First-principles data

Calculations on CaPbCu2F8 (I-4) with r²SCAN shifted to the HSE06 gap yield a long-wavelength index of refraction of 1.59, an optical dielectric constant of 2.54, a n at 589 nm of 1.61, a zero-frequency electronic birefringence Δn(0) of 0.052, a birefringence at 589 nm of 0.058 and a V-number of 46.